Computed values

1. magnesium chloride (MgCl6) (C2/m), (201) face: r2SCAN+rVV10 surface energy 0.22 J/m2
2. Heusler Zr2TiAl, (100) face: DFT (r2SCAN) surface energy 1.74 J/m2
3. HeLu2Hf2O7 (Fd-3m), (331) face: DFT (r2SCAN) (remark: may be polar) surface energy 1.06 J/m2
4. radium antimonide (Ra3Sb4) (Fdd2), (111) face: r2SCAN+rVV10 surface energy 0.47 J/m2
5. strontium cadmium arsenide (Sr2CdAs2) (Cmc21), (130) face: DFT (r2SCAN) surface energy 0.66 J/m2
6. Zn5Al7 intermetallic (Pmm2), (011) face: DFT (r2SCAN) surface energy 0.81 J/m2
7. Ta5Mo intermetallic (P4/mmm), (111) face: r2SCAN+rVV10 surface energy 3.17 J/m2
8. indium bismuth telluride (In4BiTe2) (I41/amd), (312) face: r2SCAN+rVV10 surface energy 0.37 J/m2
9. NaSrYWO6 (F-43m), (100) surface: DFT (r2SCAN) (remark: perhaps lowered by a distortion) surface energy 1.13 J/m2
10. antiperovskite Nd3PbN (Pm-3m), (211) face: DFT (r2SCAN) surface energy 1.02 J/m2
11. Ti2MoIr intermetallic (Fm-3m), (210) face: DFT (LDA) surface energy 3.17 J/m2
12. Ti6ON2 (P42/mnm), (210) face: DFT (r2SCAN) surface energy 2.25 J/m2
13. Cu8Mg4Ge4PTe15 (Cm), (311) face: DFT (r2SCAN) surface energy 0.40 J/m2
14. hcp Zn, (10-10) face: DFT (r2SCAN) surface energy 0.79 J/m2 [experiment: Zn (P63/mmc): mean surface energy 0.83 J/m² (solid at melting point)]
15. Ca2AgAu2 intermetallic (Immm), (112) face: DFT (r2SCAN) surface energy 0.73 J/m2
16. Sn15SiH64 (P1), (01-1) face: r2SCAN+rVV10 surface energy 0.09 J/m2
17. zirconium sulfide (Zr5S2) (C2/c), (30-1) face: r2SCAN+rVV10 surface energy 1.76 J/m2
18. hafnium zinc oxide (Hf4Zn2O) (C2/m), (100) face: DFT (r2SCAN) surface energy 1.59 J/m2
19. Hg2Ru2O7 pyrochlore, (211) face: DFT (r2SCAN) surface energy 1.10 J/m2
20. Li3Cu8 intermetallic (P-1), (012) face: DFT (r2SCAN) surface energy 1.19 J/m2
21. Al2TeO6 (P42/mnm), (101) face: DFT (r2SCAN) surface energy 1.52 J/m2
22. Mg2Nb5O9 (P4/mmm), (112) surface: DFT (r2SCAN) (remark: perhaps lowered by a distortion) surface energy 0.52 J/m2
23. Nb3C (Pmmn), (031) surface: DFT (r2SCAN) surface energy 2.52 J/m2
24. palladium tin antimonide (Pd4SnSb) (Pnma), (111) face: DFT (r2SCAN) (remark: perhaps lowered by a distortion) surface energy 0.89 J/m2